Compound; Space group; Theory; Remark; Formation energy per atom [eV/atom]
ZrMoSnS6; P3m1, No. 156; optPBE-vdW; doubtful: it includes the strain energy of another functional's geometry; -0.92